Simulation summary

r²SCAN+rVV10 gives a Si atom (in Cl5Si2; bonded to 2 Cl and Si, and to O of the surface) of the adsorbed product of the step O-H* + Si2Cl6 → O-Si(SiCl3)Cl2* + HCl (SiCl3 = trichlorosilyl) on Si0.5Ge0.5(100) surface with OH bound to the Si atom and H to the Ge atom of each dimer, on alternating sides of the row (coverage 0.82 per nm²) (remark: one random arrangement of the alloy; the product may have lower forms) a d_min(Si–Cl) of 2.04 Å, a largest bonded Si–Cl distance of 2.05 Å, a d_Si-Si of 2.32 Å, an adsorbate–substrate bond distance d(Si–O) of 1.60 Å and a vertical distance above the highest heavy atom of the adsorbate-free surface of 1.5 Å.